First-principles data

[DFT (r2SCAN)] In-Ga-Zn oxide (amorphous, 10:1:1 metal atomic ratio), In atom (bonded to 5 O; to 6 O without the defect; 3.59 Å from the defect) at interstitial H (charge -1; as H on metal; nearest metals In at 1.9 Å, In at 2.0 Å, Zn at 2.5 Å, In at 3.0 Å and In at 3.6 Å) (remark: such values missed their lab check, which had only other elements; a learned potential made the glass; usually not the lowest form at this charge): ¹¹⁵In quadrupolar coupling constant C_Q = -267 MHz, quadrupole asymmetry parameter η = 0.83
[DFT (r2SCAN)] amorphous In-Ga-Zn oxide (In:Ga:Zn = 3:2:1), In atom (bonded to 4 O and 1 H; to 6 O without the defect; 1.87 Å from the defect) at interstitial H (charge -1; as H on metal; nearest metals Zn at 1.8 Å, In at 1.9 Å, Ga at 2.6 Å, Ga at 3.0 Å and In at 3.0 Å) (remark: such values missed their lab check, which had only other elements; a learned potential made the glass; usually not the lowest form at this charge): ¹¹⁵In quadrupolar coupling constant C_Q = 157 MHz, quadrupole asymmetry parameter η = 0.86
[HSE06 on r2SCAN geometries] In-Ga-Zn oxide (amorphous, 3:1:1 metal atomic ratio), In atom (bonded to 6 O; 3.88 Å from the defect) at an O vacancy holding one H (charge -1; as H on metal; the missing O was bonded to 2 In and 2 Zn; nearest metals Zn at 1.7 Å, In at 1.9 Å, Zn at 2.2 Å, In at 2.4 Å and Zn at 3.3 Å) (remark: such values missed their lab check, which had only other elements; a learned potential made the glass; it may ionize in a larger cell; metals trap two of the electrons, and in HSE06 such forms are almost never as stable as charge +1): ¹¹⁵In quadrupolar coupling constant C_Q = 247 MHz
[r2SCAN with semicore states] a-In-Zn-O (cation ratio In:Zn = 2:1), In atom (bonded to 5 O at 2.05 to 2.40 Å), defect-free, quenched sample 5 (remark: such values missed their lab check, which had only other elements; a learned potential made the glass): ¹¹⁵In quadrupolar coupling constant C_Q = 415 MHz
[LAK on r2SCAN geometries] a-In-Ga-O (cation ratio In:Ga = 2:1), In atom (bonded to 6 O at 2.08 to 2.41 Å), defect-free, quenched sample 8 (remark: such values missed their lab check, which had only other elements; a learned potential made the glass): ¹¹⁵In quadrupolar coupling constant C_Q = 309 MHz
[LAK on r2SCAN geometries] a-In-Zn-O (cation ratio In:Zn = 1:1), In atom (bonded to 5 O; to 6 O without the defect; 2.79 Å from the defect) at an O vacancy holding one H (charge +1; as H on metal; the missing O was bonded to 3 In and 1 Zn; nearest metals Zn at 1.8 Å, In at 2.2 Å, In at 2.3 Å, In at 2.8 Å and In at 2.9 Å) (remark: such values missed their lab check, which had only other elements; a learned potential made the glass): ¹¹⁵In quadrupolar coupling constant C_Q = 172 MHz
[DFT (r2SCAN)] amorphous In2O3, In atom (bonded to 5 O; to 6 O without the defect; 2.52 Å from the defect) at an O vacancy (charge +2; the missing O was bonded to 4 In; nearest metals In at 2.5 Å, In at 2.5 Å, In at 2.5 Å, In at 2.7 Å and In at 3.5 Å) (remark: such values missed their lab check, which had only other elements; a learned potential made the glass): ¹¹⁵In quadrupolar coupling constant C_Q = -274 MHz, quadrupole asymmetry parameter η = 0.63
[LAK on r2SCAN geometries] a-In-Ga-O (cation ratio In:Ga = 3:1), In atom (bonded to 5 O; 3.79 Å from the defect) at an O vacancy (charge 0; the missing O was bonded to 3 In; nearest metals In at 1.6 Å, In at 1.8 Å, In at 2.3 Å, Ga at 3.6 Å and In at 3.8 Å) (remark: such values missed their lab check, which had only other elements; a learned potential made the glass): ¹¹⁵In quadrupolar coupling constant C_Q = -299 MHz